First-principles data

## Pt3Pd5 [Cmm2], +2% biaxial strain in the (001) plane
DFT (PBEsol) results
a: 5.604 Å
cell parameter along the b axis: 7.926 Å
unit-cell parameter c: 5.396 Å
ρ_calc: 15.48 g/cm^3
average nearest-neighbor distance ⟨d_NN⟩: 2.690 Å
shortest Pd–neighbor distance in the first coordination shell: 2.685 Å